First-principles data

Crystal & Space group & Case & Functional & Cleavage energy [J m⁻²] \\
\hline
InBr & Cmcm & sheet, 1 layer & LDA & 0.39 \\
Ge1 O3 Ti1 & R-3 & ultrathin sheet, 1 layer & LDA & 0.21 \\
Bi1 Nb1 S2 Se2 & Pm & ultrathin sheet, 2 layers & PBE+D3(BJ) & 0.43 \\
Bi4 S5 Se1 & Pm & ultrathin sheet, 2 layers & PBE+D3(BJ) & 0.37 \\
Se4 Sn1 Ti1 & P2/m & ultrathin sheet, 1 layer & LDA & 0.23 \\
Cu1 O2 Sn1 & P4mm & ultrathin sheet, 1 layer & PBE+D3(BJ) & 0.36 \\
TaSe2 & P63/mmc & sheet, 2 layers & PBE+D3(BJ) & 0.62 \\
MnBi2Se2Te2 & R3m & sheet, 2 layers & PET-OMat-S+D3(BJ) (machine-learned potential) & 0.39 \\
InGaS2 & P-3m1 & sheet, 1 layer & PBE+D3(BJ) & 0.29 \\
HfTiS2Se2 & Pm & sheet, 1 layer & PBE+D3(BJ) & 0.45 \\
Pt1 S8 Sn1 Zr2 & C2/m & ultrathin sheet, 1 layer & SevenNet-0+D3(BJ) (machine-learned potential) & 0.45 \\
Nb1 S4 Sn1 & P2/m & ultrathin sheet, 1 layer & PBE+D3(BJ) & 0.42 \\